Computed values

monoclinic C6Cl2N2S4 (P21/c), ε_biax = +1.2% in the (001) plane by r²SCAN+D3(BJ) -> electron effective mass m* 1.55 m₀